[r2SCAN+rVV10//rev-vdW-DF2] SiH3SiH2SiH2 adsorbed on Si-terminated CoSi2(111) precovered with 1.3 iPr-amd per nm², 1.49 nm² cell, iPr-amd: N,N'-diisopropylacetamidinate (remark: the same calculation in rev-vdW-DF2 missed its lab check on clean surfaces; a pose with a barely broken bond is lower; an adsorbed state may be short-lived; the clean surface was searched harder than the layer; the clean surface's cell may differ in width): ΔE_ads relative to the clean surface (positive = weaker adsorption) = 0.04 eV
[RPBE//rev-vdW-DF2] SiH3N(CH3)2 on Mo3Si(110) with Si termination and an F precoverage of 14.8 per nm², slab area 1.35 × 10⁻¹⁴ cm² per cell (remark: the same calculation in rev-vdW-DF2 missed its lab check on clean surfaces; the surface itself rearranges; the layer rearranges into a lower form than its reference; an adsorbed state may be short-lived; it may split as it lands; may include a further rebuilding of the surface; it binds differently on the clean surface): ΔE_ads relative to the clean surface (positive = weaker adsorption) = 1.56 eV
[RPBE//rev-vdW-DF2] TiBr4 on Al3Ti(110) with Al termination and an H precoverage of 17.1 per nm², slab area 1.4 × 10⁻¹⁴ cm² per cell (remark: the same calculation in rev-vdW-DF2 missed its lab check on clean surfaces; the program warned about an electronic state; the search may have missed a lower arrangement of the layer; it binds differently on the clean surface): ΔE_ads relative to the clean surface (positive = weaker adsorption) = 0.77 eV
[RPBE//rev-vdW-DF2] CH2OH/Ir(211) with 1.6 EtCp nm⁻² preadsorbed, slab area 1.82 × 10⁻¹⁴ cm² per cell (remark: the same calculation in rev-vdW-DF2 missed its lab check on clean surfaces; an adsorbed state may be short-lived; the clean surface's cell may differ in width): ΔE_ads relative to the clean surface (positive = weaker adsorption) = 0.24 eV
[r2SCAN+rVV10//rev-vdW-DF2] atomic O adsorbate on Si-terminated NbSi2(10-12) with a preadsorbed Si density of 13.7 per nm², slab area 1.53 × 10⁻¹⁴ cm² per cell (remark: the same calculation in rev-vdW-DF2 missed its lab check on clean surfaces; the surface itself rearranges; the layer has a lower arrangement that the search missed): ΔE_ads relative to the clean surface (positive = weaker adsorption) = 0.04 eV
[optB88-vdW//rev-vdW-DF2] SiH3SiH2SiH2 adsorbed on Si-terminated IrSi(011) (b < a < c) precovered with 5.1 F nm⁻², slab area 1.57 × 10⁻¹⁴ cm² per cell (remark: the same calculation in rev-vdW-DF2 missed its lab check on clean surfaces; an adsorbate has partly split; an adsorbed state may be short-lived): ΔE_ads relative to the clean surface (positive = weaker adsorption) = 0.54 eV
[rev-vdW-DF2] HCO* on Ru(0001) bearing 1.9 pre-adsorbed 1,3-cyclohexadiene (chd) molecules per nm², 1.59 nm² cell, chd: 1,3-cyclohexadiene (remark: this method missed its lab check on clean surfaces; an adsorbed state may be short-lived; the clean surface's cell may differ in width): ΔE_ads relative to the clean surface (positive = weaker adsorption) = 0.00 eV
[rev-vdW-DF2] SiH4 adsorbed on Ru/Si-terminated CsCl-type RuSi(110) precovered with 7.2 Cl per nm², slab area 0.97 × 10⁻¹⁴ cm² per cell (remark: this method missed its lab check on clean surfaces; the surface itself rearranges; the layer rearranges into a higher form than its reference, and a lower one may exist; an adsorbed state may be short-lived; it may split as it lands): ΔE_ads relative to the clean surface (positive = weaker adsorption) = 0.60 eV
[rev-vdW-DF2] atomic Cl adsorbed on Si-terminated tetragonal MoSi2(112) precovered with 1.8 C6H6 per nm², 1.65 nm² cell (remark: this method missed its lab check on clean surfaces; an adsorbed state may be short-lived; the clean surface's cell may differ in width): ΔE_ads relative to the clean surface (positive = weaker adsorption) = 0.08 eV
[rev-vdW-DF2] RuCl2(CO)3 on Al-terminated RuAl(100) with 14.9 preadsorbed Al atoms per nm², slab area 1.07 × 10⁻¹⁴ cm² per cell (remark: this method missed its lab check on clean surfaces; it may split as it lands; an adsorbed state may be short-lived; the layer is metastable): ΔE_ads relative to the clean surface (positive = weaker adsorption) = 0.03 eV
[r2SCAN+rVV10//rev-vdW-DF2] WO2Cl2_ad on the Si termination of tetragonal WSi2(112) already bearing O adatoms at an areal density of 12.9 nm⁻², slab area 1.24 × 10⁻¹⁴ cm² per cell (remark: the same calculation in rev-vdW-DF2 missed its lab check on clean surfaces; the surface itself rearranges; an adsorbed state may be short-lived; it may split as it lands; may include a further rebuilding of the surface; it binds differently on the clean surface): ΔE_ads relative to the clean surface (positive = weaker adsorption) = 2.03 eV
[RPBE//rev-vdW-DF2] AlH(CH3) on Al/Sc-terminated Al3Sc(111) with 8.6 preadsorbed Cl atoms/nm², slab area 1.16 × 10⁻¹⁴ cm² per cell (remark: the same calculation in rev-vdW-DF2 missed its lab check on clean surfaces; an adsorbed state may be short-lived; it binds differently on the clean surface): ΔE_ads relative to the clean surface (positive = weaker adsorption) = 0.30 eV
[RPBE//rev-vdW-DF2] SiH3CH3 adsorbed at 5.7 CO nm⁻² precoverage on the Ni-terminated δ-Ni2Si(100) surface (axes b<a<c), slab area 1.05 × 10⁻¹⁴ cm² per cell (remark: the same calculation in rev-vdW-DF2 missed its lab check on clean surfaces; the layer rearranges into a higher form than its reference, and a lower one may exist; it may split as it lands): ΔE_ads relative to the clean surface (positive = weaker adsorption) = 0.58 eV
[optB88-vdW//rev-vdW-DF2] oxygen adatom on oxygen-precovered rhodium (211) (5.6 × 10¹⁴ preadsorbed atoms/cm²), slab area 1.78 × 10⁻¹⁴ cm² per cell (remark: the same calculation in rev-vdW-DF2 missed its lab check on clean surfaces; the layer rearranges into a higher form than its reference, and a lower one may exist; the clean surface's cell may differ in width): ΔE_ads relative to the clean surface (positive = weaker adsorption) = 0.73 eV
[optB88-vdW//rev-vdW-DF2] H2O adsorbed on Mo(110) precovered with 4.5 N(CH3)2 per nm², 1.12 nm² cell (remark: the same calculation in rev-vdW-DF2 missed its lab check on clean surfaces; it binds differently on the clean surface): ΔE_ads relative to the clean surface (positive = weaker adsorption) = 0.39 eV
[optB88-vdW//rev-vdW-DF2] SiH2I2 adsorbed on Si-terminated C54-TiSi2(111) precovered with 3.9 (Cp) per nm², slab area 1.82 × 10⁻¹⁴ cm² per cell (remark: the same calculation in rev-vdW-DF2 missed its lab check on clean surfaces; an adsorbed state may be short-lived; it may split as it lands; a pose with a barely broken bond is lower; the layer has a lower arrangement that the search missed; the clean surface's cell may differ in width; it binds differently on the clean surface): ΔE_ads relative to the clean surface (positive = weaker adsorption) = -0.06 eV
[rev-vdW-DF2] SiH2I2 adsorbed on Co/Si-terminated CoSi(100) precovered with 1.9 (Cp) per nm², 1.56 nm² cell (remark: this method missed its lab check on clean surfaces; it may split as it lands; an adsorbate has partly split; an adsorbed state may be short-lived; the clean surface's cell may differ in width): ΔE_ads relative to the clean surface (positive = weaker adsorption) = 0.01 eV
[RPBE//rev-vdW-DF2] atomic H adsorbed on Al-terminated θ-CuAl2(001) precovered with 13.7 H per nm², slab area 1.83 × 10⁻¹⁴ cm² per cell (remark: the same calculation in rev-vdW-DF2 missed its lab check on clean surfaces; the surface itself rearranges; may include a further rebuilding of the surface; the clean surface's cell may differ in width): ΔE_ads relative to the clean surface (positive = weaker adsorption) = 0.07 eV
[optB88-vdW//rev-vdW-DF2] SiH3SiHSiH3 adsorbed on Si-terminated MnP-type RhSi(011) (axes b < a < c) precovered with 4.4 CH2CHCH2 per nm², slab area 1.58 × 10⁻¹⁴ cm² per cell (remark: the same calculation in rev-vdW-DF2 missed its lab check on clean surfaces; the layer rearranges into a higher form than its reference, and a lower one may exist; a pose with a barely broken bond is lower; an adsorbed state may be short-lived; an adsorbate has partly split): ΔE_ads relative to the clean surface (positive = weaker adsorption) = 1.76 eV
[rev-vdW-DF2] SiH3SiH2 adsorbed on Si-terminated TaSi2(10-12) precovered with 9.2 Cl per nm², 1.53 nm² cell (remark: this method missed its lab check on clean surfaces; the surface itself rearranges; the layer rearranges into a higher form than its reference, and a lower one may exist; the layer has a lower arrangement that the search missed; may include a further rebuilding of the surface; the layer is metastable; the clean surface was searched harder than the layer): ΔE_ads relative to the clean surface (positive = weaker adsorption) = 2.01 eV
[optB88-vdW//rev-vdW-DF2] Si2Cl6 adsorbed on Si-terminated PtSi(011) (axes b < a < c) precovered with 17.7 Pt per nm², 1.58 nm² cell (remark: the same calculation in rev-vdW-DF2 missed its lab check on clean surfaces; it binds differently on the clean surface): ΔE_ads relative to the clean surface (positive = weaker adsorption) = -0.26 eV